compound  space group  case  theory  remark  result
WMoS4  P-6m2  [11-20] axis strained uniaxially by +1%  GFN1-xTB (tight binding)  doubtful: it relaxed to a cell whose proportions differ from the given one's by over 8%  hole eff. mass (directional harmonic avg.) 0.711 m_e; strain-induced change in total energy 0.870 meV/atom; uniaxial stress σ (positive in tension) 1.608 GPa
Cd2SSe  Pm  -  DFT-LDA  -  hole eff. mass (directional harmonic avg.) 0.194 m_e
CaCdHg6S8  P-42m  pressure: 2 GPa  GGA-PBE  doubtful: the gap is so narrow that the bands may be inverted  hole eff. mass (directional harmonic avg.) 0.151 m_e
BaSrZr2O6  Amm2  (001) plane strained biaxially by +2.4%  r²SCAN  doubtful  hole eff. mass (directional harmonic avg.) 1.319 m_e
KBiF4  Cmmm  -  r²SCAN  doubtful  hole eff. mass (directional harmonic avg.) 2.518 m_e
Pb2TiSnO6  I4/m  -  GGA-PBE  doubtful  hole eff. mass (directional harmonic avg.) 1.022 m_e
KNiO2  I-42d  -  GGA-PBE  -  hole eff. mass (directional harmonic avg.) 3.246 m_e; maximum site-projected spin moment 1.292 μ_B
octalithium plumbate (Li8PbO6)  R-3  -  DFT-LDA  doubtful  hole eff. mass (directional harmonic avg.) 1.488 m_e
CdPO3  R3  [0001] axis strained uniaxially by +2.4%  GGA-PBE  doubtful  hole eff. mass (directional harmonic avg.) 5.629 m_e
SrIn2P2  P63/mmc  [0001] axis strained uniaxially by +3%  GGA-PBE  -  hole eff. mass (directional harmonic avg.) 0.117 m_e
BiSbI  Cm  -  r2SCAN+D3(BJ)  doubtful: the gap is so narrow that the bands may be inverted  hole eff. mass (directional harmonic avg.) 0.347 m_e
Al4P3As  Amm2  (001) plane strained biaxially by +2%  GGA-PBE  -  hole eff. mass (directional harmonic avg.) 0.299 m_e; strain-induced change in total energy 6.209 meV/atom; direction-averaged in-plane stress σ_ip (positive for tension) 2.296 GPa
Ba6SiGeO10  I-42m  (110) plane strained biaxially by -0.5%  GGA-PBEsol  doubtful  hole eff. mass (directional harmonic avg.) 1.137 m_e
GaB2As3  Imm2  +1% biaxial strain parallel to (001), zero out-of-plane strain  revPBE  -  hole eff. mass (directional harmonic avg.) 0.197 m_e; strain-induced change in total energy 2.461 meV/atom; direction-averaged in-plane stress σ_ip (positive for tension) 2.233 GPa
In4Se3S  P3m1  -  GGA-PBE  -  hole eff. mass (directional harmonic avg.) 0.154 m_e
stannous oxide (SnO)  Pmn21  -  rSCAN  -  hole eff. mass (directional harmonic avg.) 0.861 m_e